Computed values

At the r²SCAN+rVV10 level, SrTiO3 (perovskite, 8 f.u. cell, 3 Sn in place of Ti) (one special quasirandom structure, stress-free) (remark: not checked against measurements) shows a ΔE vs. 0.625 SrTiO3 (perovskite) + 0.375 SrSnO3 (perovskite) of 32.3 meV per formula unit.